Compound & Symmetry & System & Method & Remark & Result \\
\hline
orthorhombic Co-Ni-Al compound Co$_5$NiAl$_2$ & Amm2, orthorhombic & - & PBEsol & - & mean density of states in a window of roughly ±0.4 eV centred on E$_F$ 1.225 states/eV per atom; spin polarisation in the vicinity of the Fermi level -60.35 %; largest local spin magnetic moment μ$_{spin}$ 1.281 μ_B \\
monoclinic Co-Pd-Ni compound Co$_2$PdNi$_6$ & C2/m, monoclinic & neutral Pd-on-Ni antisite (next to 3 Co and 9 Ni), 36-atom supercell, referenced to the pure elements & r2SCAN & - & formation energy 0.23 eV \\
HfSe3 & - & neutral Hf vacancy in a sheet, 32-atom cell, Hf-rich & r²SCAN+SOC & doubtful: it includes the strain energy of another functional's geometry & formation energy 7.06 eV \\
orthorhombic Fe-Pt compound Fe$_2$Pt$_3$ & Fdd2, orthorhombic & (010) facet, 12.9 Å slab & MS-PBEl & doubtful: the cells may differ in a second way, such as a distortion that only some of them made, so their differences needn't come from the stated change & E$_{vac}$ − E$_F$ 4.51 eV \\
Ti2VSn2S10 & C2/m & sheet, 2 layers & r2SCAN & - & calculated band-gap energy 0.23 eV \\
orthorhombic barium scandium copper telluride (BaScCuTe$_3$) & Cmcm, orthorhombic & neutral Sc self-interstitial, periodic cell with 36 atoms & r²SCAN+D3(BJ) & doubtful: the moment doesn't fit the electron count, so bands are partly filled on this k-mesh & net spin magnetic moment per cell 1.556 μ_B; largest local spin magnetic moment μ$_{spin}$ 0.544 μ_B \\
tetragonal Sc-Pd-In compound ScPd$_5$In$_4$ & P4/mmm, tetragonal & neutral vacant Pd site (site 1 of 3), 40-atom supercell, referenced to the pure elements & r2SCAN & - & formation energy 0.93 eV \\
CaLaNiCu & Amm2 & (010) surface, 5.9 Å film & SevenNet-l3i5 (machine-learned potential) & - & γ$_{surf}$ 0.78 J/m2 \\
orthorhombic yttrium palladium sulfide (Y$_7$Pd$_2$S$_2$) & Imm2, orthorhombic & - & r2SCAN & - & V/N 24.8 Å^3/atom \\
triclinic PdO$_2$F$_2$ & P-1, triclinic & neutral vacant F site (site 2 of 2), periodic cell with 30 atoms & B3LYP & - & calculated largest energy gap near the Fermi level 1.785 eV; calculated gap between the highest occupied and lowest unoccupied levels 1.785 eV; net spin magnetic moment per cell 1 μ_B; largest local spin magnetic moment μ$_{spin}$ 0.464 μ_B \\
orthorhombic V-Pt-Ni compound VPt$_5$Ni$_6$ & Immm, orthorhombic & (001) facet, 5.6 Å slab & r2SCAN & doubtful & net magnetic moment μ 0.32 μB/atom \\
monoclinic Bi$_6$Sn$_3$Sb$_2$As & C2/m, monoclinic & - & r2SCAN & - & avg. distance from Sb to its 6 NNs 3.164 Å; avg. distance from As to its 6 NNs 3.047 Å \\
Heusler GaMnCo$_2$ & Fm-3m, cubic & Ni dopant on a Mn site, substituted fraction x = 1/8 & PBEsol+DMFT & - & long-time d-shell moment in the paramagnet (maximum over sites) 3.260 μ_B; max. instantaneous d moment 3.478 μ_B \\
monoclinic Ta-W compound TaW$_2$ & C2/m, monoclinic & - & PET-MAD-S 1.6 (machine-learned potential) & - & ΔE$_f$ -0.07 eV/atom \\
CsInVCl6 & P312 & (11-20) surface, 9.8 Å film & r²SCAN+rVV10 & not the ground state; doubtful: the cell's symmetry or starting geometry may have kept it from a lower structure & E$_{vac}$ − E$_F$ 4.93 eV \\
Cr2CoGe & F-43m & - & PBEsol & doubtful & minimum optical phonon frequency ω$_{min}$ at the Γ point (imaginary modes negative) 188.6 cm-1 \\